DFT results

rhombohedral TlGdSe2 (R-3m, rhombohedral) by r²SCAN+rVV10 => Pugh ratio (K/G) 1.74, vl 3.27 km s⁻¹, S-wave velocity VS 1.86 km s⁻¹, mean sound velocity vm 2.07 km s⁻¹, Debye characteristic temperature 200 K, lower limit of lattice thermal conductivity 0.41 W m⁻¹ K⁻¹
orthorhombic RbGe2Cl5 (Cmcm, orthorhombic) by r²SCAN+rVV10 shifted to the HSE06 gap => refractive index at 589 nm for light polarized along a 2.71, real part of the refractive index for E ∥ b at 589 nm 2.00, index of refraction for c-polarized light (589 nm) 2.26
orthorhombic CsLi3Y2S5 (Cmcm, orthorhombic) by r2SCAN => mh* along c 0.60 m₀, effective hole mass parallel to a 1.5 m₀, mh* (∥ b) 3.2 m₀
tetragonal AgCu2SiS4 (I-42m, tetragonal) by HSE06 => largest absolute integrated magnetization in any Cu atomic sphere 0.17 Bohr magnetons
ScIn2AlO6 (R3) by r2SCAN => compression modulus 189 GPa
monoclinic Ba6Po5Se (C2/m, monoclinic) by r²SCAN+rVV10 => Bader volume averaged over Ba sites 30.3 Å^3, Bader volume averaged over Po sites 59.6 Å^3, Bader volume averaged over Se sites 48.0 Å^3
triclinic C13H11Br2NO (P-1, triclinic) by r²SCAN+rVV10 => abs(CQ) for N 1.06 MHz, frequency of the uppermost N NQR line 0.883 MHz
orthorhombic TlWSbO6 (Ima2, orthorhombic) by r2SCAN => Bader volume averaged over Tl sites 33.0 Å^3, Bader volume averaged over W sites 8.8 Å^3, Bader volume averaged over Sb sites 8.7 Å^3, Bader volume averaged over O sites 14.4 Å^3
hexagonal CaPd3PtB (P6/mmm, hexagonal) by r2SCAN => Im ε_inter at ħω = 0.5 eV 48, Im ε_inter at ħω = 0.75 eV 38, Im ε_inter at ħω = 1 eV 30, Im ε_inter at ħω = 1.25 eV 24, Im ε_inter at ħω = 1.5 eV 24, Im ε_inter at ħω = 2 eV 18
monoclinic MgN2I2 (C2/m, monoclinic) by r²SCAN+rVV10 => heat of formation -0.74 eV per atom
monoclinic Ba2Sr6In (Pm, monoclinic) by r2SCAN => d ln μ/d ln V of the magnetic moment μ 0.04, bulk modulus 11.3 GPa
monoclinic Cs3Pb2PaTe6 (C2/m, monoclinic) by r²SCAN+SOC => magnitude of the valence-band spin splitting 0.00 meV, k-linear spin-splitting coefficient of the valence band 0.00 eV Å, SOC-induced conduction-band spin splitting 0.00 meV, linear spin-splitting coefficient of the conduction band 0.00 eV Å
trigonal Ba2YV2F11 (P32, trigonal) by r²SCAN+U => theoretical minimum direct band gap 2.73 eV
YInVCl6 (P-31c) by r²SCAN+U+rVV10 => heat of formation -1.89 eV per atom
monoclinic Li4Fe3TeO12 (P2, monoclinic) by r²SCAN+U shifted to the HSE06 gap => refractive index at 589 nm in a direction 10° from the a axis 2.84, real part of the refractive index for E ∥ b at 589 nm 3.34, principal refractive index at 589 nm (axis inclined 13° to c) 3.39
tetragonal La3Al2 (P4/mbm, tetragonal) by r2SCAN => atomic volume 31.6 Å3/atom